{"compound": "Mg4SnSiO8", "space_group": "F-43m", "system": "Sn_{Mg}^× defect, 28-atom supercell", "method": "HSE06@PBE", "calculated largest energy gap near the Fermi level [eV]": 2.232, "calculated electronic gap between occupied and empty levels [eV]": 1.495}
{"compound": "Pt3Al", "space_group": "Pm-3m", "method": "PBE", "density of states N(E) averaged over approximately EF ± 0.2 eV [states/eV per atom]": 0.669, "⟨vF⟩ [10⁵ m/s]": 3.897}
{"compound": "GeSi4C", "space_group": "P3m1", "system": "Bi substituting for Ge, 1 in 4", "method": "RPBE", "remark": "doubtful: it includes the strain energy of another functional's geometry", "substitutional energy [eV]": 2.4}
{"compound": "IrPtCu", "space_group": "P3m1", "method": "PET-OMat-S (machine-learned potential)", "cell volume per atom [Å^3/atom]": 14}
{"compound": "Ba2ZrTiO6", "space_group": "P4mm", "method": "r2SCAN", "ρ_calc [g/cm3]": 6.066, "mean nearest-neighbor separation [Å]": 2.142, "length of lattice vector a [Å]": 5.764, "c lattice constant [Å]": 4.200, "mean Ba–neighbor distance (4 nearest neighbors) [Å]": 2.867}
{"compound": "1T-SnSSe", "system": "isolated sheet, 5-layer slab", "method": "PBE+D3(BJ)", "mean nearest-neighbor separation [Å]": 2.639, "thickness between the outermost atoms [Å]": 26.77, "mean layer spacing [Å]": 5.925}
{"compound": "ThN", "system": "(001)-cut slab, approximately 13 Å thick, with Hf on the outermost Th sites", "method": "LDA", "remark": "doubtful", "WF [eV]": 3.1}
{"compound": "Sc3InN4", "space_group": "R-3m", "method": "PET-OMAD-S (machine-learned potential)", "E_f [eV/atom]": -1.5}